F/NH-terminated amorphous Si3N4 (4.3 F nm⁻², 4.3 NH nm⁻²), reaction N-H* + Ru(EtCp)2 → N-Ru(EtCp)* + EtCpH (Ru(EtCp)2 = bis(ethylcyclopentadienyl)ruthenium), 1.16 nm² cell; r2SCAN+rVV10 (remark: its edge-sharing tetrahedra may be unusually reactive; one patch of a glass that a learned potential made; the slab has a lower form); bond distance of the new Ru-N bond in the final state: 1.95 Å